Computed values

- NbAl2B6 (space group P6/mmm): PBEsol net magnetic moment μ 0.00 Bohr magnetons per atom
- Co2SmB2 (space group I4/mmm, No. 139): PBEsol, at 300 K with vibrations vibrationally corrected PBEsol equilibrium volume at 300 K 12.07 Å^3/atom